First-principles data

| compound | space group | system | method | remark | result |
|---|---|---|---|---|---|
| alpha-Al2O3 | - | aluminum-site platinum (Pt(Al)), N↑ − N↓ equivalent to 1 μB at q = -4 and 0 μB at q = -5 | DD-r2SCAN | it has rearranged away from the named sites; one charge is never the lowest (negative U); the same atoms are lower as another defect; an unsure charge correction; one vibration describes it poorly; such values missed their lab check | Huang Rhys factor (charge -4, from the geometry of charge -5) 41; effective phonon energy (charge -4, along the -4/-5 configuration coordinate) 43 meV; Huang Rhys factor (charge -5, from the geometry of charge -4) 47; effective phonon energy (charge -5, along the -4/-5 configuration coordinate) 50 meV; emission width at 0 K (hole capture at charge -5) 0.51 eV |
| α-quartz SiO2 | - | oxygen-site fluorine paired with the oxygen vacancy (F(O)–V(O)), net magnetization 0 μB (q = +3), 1 μB (q = +2), metastable geometry for q = +2 | DD-r2SCAN | one charge is never the lowest (negative U); the pair isn't bound at some charges; an unsure charge correction; one vibration describes it poorly; from an extrapolated curve; such values missed their lab check | Huang Rhys factor (charge +2, from the geometry of charge +3) 210 |
| bixbyite In2O3 | Ia-3 | Mg on In's site next to a vacancy of In, on the In site with 6 O neighbours at a mean 2.18 Å and the In site with 6 O neighbours at a mean 2.19 Å, net spin 0 μB at charge -2 and 1 μB at charge -3, in a metastable form at charge -2 | DD-r2SCAN | one charge is never the lowest (negative U); a lower electronic state was found; the pair isn't bound at some charges; one vibration describes it poorly; from an extrapolated curve; such values missed their lab check | Huang Rhys factor (charge -3, from the geometry of charge -2) 120 |
| ordered Hf0.5Zr0.5O2 | Pc | hafnium-site germanium (Ge(Hf)), N↑ − N↓ equivalent to 0 μB at q = 0 and 1 μB at q = -1 | DD-r2SCAN | one charge is never the lowest (negative U); one vibration describes it poorly; from an extrapolated curve; such values missed their lab check | Huang Rhys factor (charge -1, from the geometry of charge 0) 63 |
| InGaZnO4 | P2/m | N on O's site next to Sn on In's site, with its cations ordered, on the In site with 6 O neighbours at a mean 2.19 Å and the O site with 1 Ga + 3 In neighbours at a mean 2.15 Å, net spin 1 μB at charge +3 and 2 μB at charge +2, in a metastable form at charge +2 | HISS | it has rearranged away from the named sites; one charge is never the lowest (negative U); the pair isn't bound at some charges; one vibration describes it poorly; such values missed their lab check | Huang Rhys factor (charge +3, from the geometry of charge +2) 64; effective phonon energy (charge +3, along the +3/+2 configuration coordinate) 22 meV; effective phonon energy (charge +2, along the +3/+2 configuration coordinate) 19 meV; emission width at 0 K (hole capture at charge +2) 0.43 eV |
| wurtzite AlN | P63mc | P on Al's site, net spin 1 μB at charge +1 and 0 μB at charge 0, in a metastable form at charge 0 | DD-r2SCAN | one charge is never the lowest (negative U); one vibration describes it poorly; such values missed their lab check | Huang Rhys factor (charge +1, from the geometry of charge 0) 39; effective phonon energy (charge +1, along the +1/0 configuration coordinate) 52 meV; Huang Rhys factor (charge 0, from the geometry of charge +1) 51; effective phonon energy (charge 0, along the +1/0 configuration coordinate) 45 meV; emission width at 0 K (hole capture at charge 0) 0.55 eV |